{"compound": "SbSBr (antimony sulfide bromide)", "space_group": "No. 62", "method": "r2SCAN+rVV10 shifted to the HSE06 gap", "static refractive index n(0)": 2.84, "high-frequency relative permittivity": 8.05, "refractive index n (λ = 589 nm)": 3.15, "long-wavelength refractive-index anisotropy": 0.428, "birefringence (λ = 589 nm)": 0.578, "threshold energy for direct absorption of 1 per micrometer [eV]": 2.63}
{"compound": "KNaSe3", "space_group": "Cmc21", "method": "r2SCAN+rVV10 shifted to the HSE06 gap", "static refractive index n(0)": 2.54, "high-frequency relative permittivity": 6.46, "refractive index n (λ = 589 nm)": 2.88, "long-wavelength refractive-index anisotropy": 0.930, "birefringence (λ = 589 nm)": 1.312, "threshold energy for direct absorption of 1 per micrometer [eV]": 1.79}
{"compound": "Ba2CuMn2F14", "space_group": "No. 15", "method": "r2SCAN+U shifted to the HSE06 gap", "static refractive index n(0)": 1.59, "high-frequency relative permittivity": 2.53, "refractive index n (λ = 589 nm)": 1.61, "long-wavelength refractive-index anisotropy": 0.005, "birefringence (λ = 589 nm)": 0.007, "Abbe number": 37}
{"compound": "NpP2O6F2", "space_group": "C2/m", "method": "r2SCAN+rVV10 shifted to the HSE06 gap", "static refractive index n(0)": 1.64, "high-frequency relative permittivity": 2.70, "refractive index n (λ = 589 nm)": 1.66, "long-wavelength refractive-index anisotropy": 0.082, "birefringence (λ = 589 nm)": 0.091, "Abbe number": 49}